Simulation summary

ωB97M-V/C-PCM//B3LYP-D4 with no outer waters run on reaction [Bi(H₂O)₈]³⁺ + C₃H₃N₂⁻ ⇌ [Bi(C₃H₄N₂)(OH)(H₂O)₄]²⁺ + 3 H₂O in aqueous solution, ligand, in any protonation state: pyrazole (remark: the same calculation in ωB97M-V/SMD missed its lab check) finished: log10 of the stability constant at 25 °C = 29.0
r2SCAN run on a-In-Zn-O (cation ratio In:Zn = 1:3), O atom (bonded to 1 In and 3 Zn at 1.94 to 2.40 Å), defect-free quenched configuration #1 (remark: such values missed their lab check; a learned potential made the glass) finished: C_Q(¹⁷O) = 5.18 MHz, asymmetry parameter of the nuclear quadrupole interaction = 0.83
PBEsol run on cerium-doped tetragonal-phase HfO₂ (P42/nmc), doping level 9.38% of cation sites, fully relaxed Hf₂₉Ce₃O₆₄ supercell, one special quasi-random structure finished: shortest lattice parameter of the pseudocubic cell = 5.078 Å, intermediate pseudocubic lattice parameter = 5.087 Å, longest pseudocubic lattice constant = 5.181 Å
r2SCAN+rVV10//rev-vdW-DF2 run on Ir(111) bearing an acac adlayer, 1.03 nm² cell, acac: acetylacetonate (remark: not checked against measurements; at best metastable in rev-vdW-DF2; a forced packing, past saturation) finished: adlayer energy of formation normalized per adsorbate, 4.8 adsorbates per nm², reference gases CH₄, H₂O and H₂ = 5.78 eV
r2SCAN run on Au [Fm3̄m], pure shear stress on the (111) plane in the [1̄1̄2] direction (remark: past the first instability in r2SCAN) finished: lowest phonon frequency at 10.5% shear strain (small-supercell wavevectors, translational modes excluded, negative if imaginary) = 0.94 THz, lowest phonon frequency at 12.2% shear strain (small-supercell wavevectors, translational modes excluded, negative if imaginary) = 0.80 THz
r2SCAN run on near-interface regular Al–O bond, a-Al₂O₃ on a-In₃GaZn₂O₈, 0.0 Å into the amorphous Al2O3 from interface 1, total charge 0, reaction: among the atoms of Al-O + HF, a step that breaks Zn-O, Zn-O, O-H, O-Al and Al-O and forms Ga-O, Zn-O, Zn-O, Zn-O, O-H and Al-O (remark: one path at one site in one model; may include a change elsewhere in the stack; not checked against measurements) finished: energy change of the reaction (products minus reactants) = -0.20 eV
PBE0-D3(BJ)/SMD//B3LYP-D4 with no outer waters run on the aqueous equilibrium [Ge(OH)4] + H4SiO4 ⇌ [Ge(H3SiO4)(OH)3] + H2O, ligand, in any protonation state: silicate (remark: not checked against measurements, and ωB97M-V/SMD's mean absolute error on binding constants is 8.1 log units) finished: common logarithm of the reaction equilibrium constant at 25 °C = -0.7
transition-state theory on optB88-vdW//r2SCAN+rVV10 run on a-SiO₂ (4.1 OH/nm²), reaction O-H* + MoCl5 → O-MoCl4* + HCl at a full inhibitor layer of butylphosphonic acid (bound by BuPO3H2 + OH* → PC4H10O3* + H2O; 3.4 per nm²), 1.45 nm² periodic slab, gas held at 10 Pa (remark: not checked against measurements; a higher saddle may lie on the way; from a constrained structure, not a true saddle; one patch of a glass that a learned potential made; the slab has a lower form; with estimated vibrations) finished: common logarithm of the forward reaction rate coefficient (per second, from the adsorbed state) at 400 °C = -9.8
optB88-vdW//r2SCAN+rVV10 run on a-HfO₂ (6.7 OH/nm²), reaction O-H* + TiCl4 → O-TiCl3* + HCl, 1.19 nm² surface unit cell (remark: r2SCAN+rVV10 missed its lab check on barriers; one patch of a glass that a learned potential made) finished: ETS relative to the separated reactants = -1.16 eV
optB88-vdW//rev-vdW-DF2 run on the reaction cyclo[CCH(O)CH2CH2CCHCHCH]* → cyclo[C(O)CCHCHCHCCH2CH2]* + H* on Rh(211) (remark: not checked against measurements) finished: ΔrE for separately adsorbed species = -0.20 eV
CCSD(T)//PBE0-D3(BJ) run on gas-phase reaction Ir(hfac)(C2H4)2 → Ir(C2H4)2 + hfac, hfac: hexafluoroacetylacetonato (remark: not checked against measurements) finished: bond-breaking enthalpy at 298 K = 403.0 kJ/mol
HSE06 run on Ta₂Se₃ [P2₁/m], relaxed using the r2SCAN functional, b the shortest axis and c the longest finished: vF (Fermi-surface average) = 3.77 ×10⁵ m/s
r2SCAN+rVV10 run on ferroelectric Pca21-phase Hf₀.₂₅Zr₀.₇₅O₂ with uncompensated V_O (6.25% of O sites), stress-free, single Zr₂₄Hf₈O₆₀ special quasirandom structure, collective polarization reversal through the nonpolar tetragonal intermediate (remark: not checked against measurements; an electronic state is unsure) finished: relative energy of the reversed state (initial state = 0, dopants not redistributed) = 11.3 meV per formula unit
PBEsol ΔSCF on r2SCAN+rVV10 geometries run on Ru(0001), with a quarter layer of O in hcp hollows (2×2), Cl atom (bonded to Si, and to Ru of the surface) of intact adsorbed Si(nPr)Cl3, coverage 0.99 per nm² (remark: not checked against measurements; at best metastable, as a reacted form is lower) finished: core-level Cl 2p3/2 binding-energy shift (relative to Cl bonded to Si in gaseous Si(nPr)Cl3, after adding the adsorbate-free surface's work function) = -0.93 eV
HSE06 on r2SCAN geometries run on amorphous In-Ga oxide (In:Ga = 3:1), O atom (neighbours In at 2.06 Å (which has 4 O), In at 2.14 Å (5 O), In at 2.30 Å (6 O), In at 2.41 Å (6 O); 2.82 Å from the defect) at an O vacancy (charge +1; the missing O was bonded to 3 In; nearest metals In at 2.1 Å, In at 2.3 Å, In at 2.4 Å, In at 2.8 Å and Ga at 3.7 Å) (remark: not checked against measurements; a learned potential made the glass; it may ionize in a larger cell; this form is never the stable one in HSE06) finished: isotropic ¹⁷O hyperfine constant a_iso = -77.0 MHz, smallest-magnitude principal component of the oxygen-17 hyperfine interaction = -65.0 MHz, ¹⁷O hyperfine principal value (intermediate in magnitude) = -65.0 MHz, largest-magnitude principal value of the ¹⁷O hyperfine tensor = -101 MHz
HSE06 + Boltzmann transport with a constant mean free path run on anti-CdI2-type Ti₂O [P3̄m1], relaxed using the r2SCAN functional (remark: the same calculation in r2SCAN missed its lab check) finished: nH(295 K) from the magnitude of the mean Hall coefficient = 2.54 ×10²² cm⁻³, Hall-effect mobility at 295 K per nm of carrier mean free path = 1.54 cm²/Vs